formula; case; theory; remark; ¹⁷O A_iso [MHz]; anisotropic ¹⁷O hyperfine coupling constant b (A∥ = a + 2b) [MHz]; ¹⁷O nuclear quadrupole coupling e²Qq/h [MHz]; electric field gradient asymmetry parameter; spin density integrated over the atom's Voronoi cell [electrons]; s-projected spin magnetization within the atom's PAW sphere [electrons]
theta-Al2O3; pair made of an Al vacancy defect and substitutional N on the O site, charge -3, spin 1/2, on the Al site with 4 O at a mean 1.77 Å and the O site with 3 Al at a mean 1.83 Å, about Cs symmetry, nucleus: O with 4 Al at 1.78 to 2.06 Å, 2.56 Å from the atom with the most spin; HSE06; -; -12.4; -3.39; -0.99; 0.23; 0.019; 0.002
ferroelectric orthorhombic HfO2; pair made of an interstitial H atom and substitutional C on the O site, charge 0, spin 1/2, on the O site with 3 Hf at a mean 2.10 Å, about C1 symmetry, nucleus: O with 3 Hf at 2.03 to 2.18 Å, 2.78 Å from the atom with the most spin; HSE06; "this charge is never the stable one; the electron may be partly the host's own"; -11.3; -6.10; 1.57; 0.78; 0.039; 0.002